Calculated properties

- AlBr3 (space group P21/c): r²SCAN+rVV10 zz component of the Al electric-field-gradient tensor in its principal axis system -3.49 ×10²¹ V/m², asymmetry parameter of the electric field gradient at Al 0.70, magnitude of the Al quadrupole coupling constant 12.4 MHz, highest-frequency Al NQR line 3.44 MHz
- tetragonal NiRhNbO6 (nickel rhodium niobium oxide) (space group P42nm, no. 102): r²SCAN+U number of electrons in occupied 3d states per Ni atom 8.1, normalized first moment of the occupied Ni 3d projected density of states about the VBM -2.88 eV, number of electrons in occupied 4d states per Rh atom 6.7, normalized first moment of the occupied Rh 4d projected density of states about the VBM -3.88 eV, number of electrons in occupied 4d states per Nb atom 2.5, normalized first moment of the occupied Nb 4d projected density of states about the VBM -4.34 eV
- monoclinic Sr3Ta2O8 (strontium tantalum oxide) (space group C2/c, no. 15): r²SCAN shifted to the HSE06 gap refractive index in the long-wavelength limit 1.88, high-frequency dielectric constant ε∞ 3.53, refractive index at a wavelength of 589 nm 1.91, Δn (long-wavelength limit) 0.040, birefringence value (Δn) at λ = 589 nm 0.043, Abbe number 42
- cubic intermetallic YZrAl4 (space group F-43m, no. 216): r2SCAN orbital-resolved DOS at EF for Y 4d (eV⁻¹ per Y atom) 0.43, orbital-resolved DOS at EF for Zr 4d (eV⁻¹ per Zr atom) 0.94, orbital-resolved DOS at EF for Al 3p (eV⁻¹ per Al atom) 0.052